DFT results

Y2W3O12 in R-3c, temperature: 300 by Boltzmann equation in r2SCAN => mean width of the phonons, as a share of their frequency, in r2SCAN at 300 K 35.2 %
BiCuOSe in P4/nmm by perturbation theory (r2SCAN) => electronic permittivity, as AMSET was given it 12.9
ordered FeGe₀.₂₅Si₀.₇₅ in No. 229 by PBEsol => energy of formation -0.46 eV/atom
NaTiWCo2As3 in P3m1, temperature: 300 by Boltzmann equation in PET-MAD, on a structure that the potential relaxed and DFT didn't => share of the lattice thermal conductivity that is tunnelling between modes at 300 K by the Boltzmann equation in a learned potential 1.47 %, share of the heat-carrying phonons' scattering that is by four-phonon collisions at 300 K by the Boltzmann equation in a learned potential 4.7 %, free path beyond which half of the heat is carried at 300 K by the Boltzmann equation in a learned potential 34.1 nm, lattice thermal conductivity along a at 300 K by the Boltzmann equation in a learned potential 9.88 W/(m K), lattice thermal conductivity along b at 300 K by the Boltzmann equation in a learned potential 9.88 W/(m K), lattice thermal conductivity along c at 300 K by the Boltzmann equation in a learned potential 1.13 W/(m K)
palladium copper hydride (Pd₄CuH₄) in No. 87 by PBEsol => bulk modulus 172 GPa
TlCrSnS4 in Pm by r2SCAN+rVV10 => bulk modulus 43 GPa
LaZnO₂F (140) in No. 62 by r2SCAN => surface energy 0.88 J/m2
aluminum rhenium oxide (Al₂Re₂O₉) in No. 36 by r2SCAN => net moment 0.00 μB/atom